Calculated properties

DFT (r2SCAN) gives an O atom (bonded to 3 In and 1 Ga; 2.88 Å from the defect) at an O vacancy (charge +2; the missing O was bonded to 3 In and 1 Ga; nearest metals Ga at 2.2 Å, In at 2.2 Å, In at 2.3 Å, In at 2.6 Å and Ga at 3.4 Å) in amorphous InGaZnO4 (remark: not checked against measurements; a learned potential made the glass; without the cell's charged background, about 0.2 eV higher per unit of positive charge; with the core hole its sign may differ) an initial-state O 1s core-level binding energy shift relative to the O average in the defect-free film of 0.03 eV and an O 1s binding energy shift in the initial-state approximation, relative to the same atom without the defect of 0.21 eV.